DFT results

Calculations on AlCuSSe in Pm, No. 6 with r2SCAN meta-GGA yield a mean distance from Se to its 3 nearest neighbours of 2.370 Å and a mean distance from S to its 3 nearest neighbours of 2.237 Å.
Calculations on Pt2SSe4TaTe in Cm, No. 8 with r2SCAN+D3(BJ) yield a mean distance from Se to its 3 nearest neighbours of 2.562 Å and a mean distance from S to its 3 nearest neighbours of 2.466 Å.
With DFT (PBEsol), we obtain for Ge3S3SeSn3Te2 in Cm, No. 8 a mean distance from Se to its 3 nearest neighbours of 2.678 Å and a mean distance from S to its 3 nearest neighbours of 2.716 Å.